{"formula": "Ga2SiO5", "sg": "Pnnm", "xc": "Boltzmann equation in r2SCAN", "off-diagonal fraction κ_OD/κ_L at 300 K (BTE, r2SCAN) [%]": 10.00, "⟨Γ/ω⟩ (phonon BTE, r2SCAN, 300 K) [%]": 2.91, "directionally averaged lattice contribution to the thermal conductivity at 300 K (DFT, r2SCAN) [W/(m·K)]": 5.35}
{"formula": "Y5Zn2Sb", "sg": "I4/mcm", "case": "start: r²SCAN", "xc": "G0W0 from r2SCAN", "Z(E_F) from r2SCAN-based G0W0": 0.67, "G0W0 band narrowing at the Fermi level (r2SCAN starting point) [%]": 2, "r2SCAN+G0W0 occupied QP bandwidth [eV]": 6.02}
{"formula": "Mg2HgSe3", "sg": "Cmc21", "xc": "HSEsol", "remark": "without LO-TO splitting", "highest optical phonon frequency at Γ [cm^-1]": 291}
{"formula": "CsKTiO3", "sg": "C2/c", "xc": "DFT (r2SCAN)", "atomic volume [Å³/atom]": 18.0}
{"formula": "CaFe2O4-type SrIn2O4", "xc": "hybrid DFT (HSE06)", "computed smallest direct gap [eV]": 3.57, "mass per unit volume [g/cm3]": 6.83, "signed distance to the hull of all other phases (positive above) [meV per atom]": -46, "measured": "band gap = 3.6 eV (tunnel structure)"}
{"formula": "BaLaAlO4", "sg": "P212121", "xc": "the Bethe-Salpeter equation for an X-ray absorption spectrum (on r2SCAN's bands)", "remark": "at one of O's 4 sites", "O K-edge XANES first-peak cross section (BSE) [Mb]": 2.14}
{"formula": "Al2(SeO4)3", "sg": "R-3", "xc": "DFT (r2SCAN)", "net magnetic moment μ [μB/atom]": 0.00}
{"formula": "La5IrS4", "sg": "I4/mmm", "case": "(001) surface", "xc": "DFT (r2SCAN)", "specific surface energy [J m⁻²]": 0.56}
{"formula": "rhombohedral BiFeO3", "sg": "R3c", "xc": "Boltzmann equation in r2SCAN+U", "proportion of κ_lat due to intermode phonon tunnelling at 300 K (Boltzmann transport, r²SCAN+U) [%]": 13.80, "mean phonon Γ/ω at 300 K (r2SCAN+U BTE) [%]": 4.73}
{"formula": "CaBi2Se4", "sg": "R-3m", "xc": "a photodiode's simulation (drift-diffusion, with HSE06's gap and AMSET on r2SCAN's bands)", "PD bandwidth [GHz]": 2.42, "bandwidth-efficiency product (BEP) [GHz]": 2.42, "saturation photocurrent density [A/cm²]": 353.4, "QE at 355 nm [%]": 100}
{"formula": "BaCuSn2", "sg": "Cmcm", "xc": "DFT (PBEsol)", "heat of formation [eV per atom]": -0.48}
{"formula": "In2Ga3P3S3", "sg": "Pmm2", "case": "(010) surface", "xc": "DFT (r2SCAN)", "specific surface energy [J m⁻²]": 0.53}
{"formula": "ScSbTe", "sg": "Pnma", "case": "(001) surface", "xc": "r2SCAN+rVV10", "remark": "perhaps lowered by a distortion", "specific surface energy [J m⁻²]": 0.72}
{"formula": "Gd5S7", "sg": "C2/m", "case": "(20-3) surface", "xc": "r2SCAN+rVV10", "specific surface energy [J m⁻²]": 0.92}
{"formula": "Ba3Nb4O12", "sg": "Im-3m", "xc": "DFT (r2SCAN)", "G [GPa]": 115, "Young's modulus of elasticity [GPa]": 287}
{"formula": "Mo3Te3Br", "sg": "R-3", "xc": "r2SCAN+rVV10", "heat of formation [eV per atom]": -0.38}
{"formula": "Bi2TeS5", "sg": "Cmcm", "case": "gap: own, wavelength: 365, period: 100, width: 30, height: 150", "xc": "r2SCAN+D4, with independent particles", "real part of the film's complex refractive index at 365 nm": 2.88, "extinction coefficient κ of the film at a wavelength of 365 nm": 2.12}
{"formula": "ScSbS3", "sg": "Pnma", "xc": "HSE06, on the structure from r2SCAN+rVV10", "high-frequency dielectric constant (HSE06)": 7.52}
{"formula": "CdGa4Sb4Se", "sg": "Cm", "xc": "hybrid DFT (HSE06)", "computed energy gap [eV]": 0.77}
{"formula": "Cu2BeGeTe4", "sg": "I-4", "xc": "hybrid DFT (HSE06)", "computed smallest direct gap [eV]": 0.99}
{"formula": "BaSrZr2O6", "sg": "I4mm", "xc": "hybrid DFT (HSE06)", "computed energy gap [eV]": 4.80}
{"formula": "In2Sn3S7", "sg": "P21/m", "xc": "r2SCANh", "heat of formation [eV per atom]": -0.56}
{"formula": "CuIn3Se5", "sg": "P1", "xc": "DFT (r2SCAN)", "heat of formation [eV per atom]": -0.63}
{"formula": "Mn3SnH", "sg": "Pm-3m", "case": "(110) surface", "xc": "DFT (r2SCAN)", "specific surface energy [J m⁻²]": 1.27}